Calculated properties

Q: What does r²SCAN+rVV10 give for a 2D form of monoclinic MnCa2Br6 in C2/m, #12 (layer count 1)?
A: The energy of cleavage is 0.17 J/m2.

Q: What does rVV10 give for a 2D form of rhombohedral LuH2Br in R-3m, #166 (layer count 1)?
A: The energy of cleavage is 0.32 J/m2.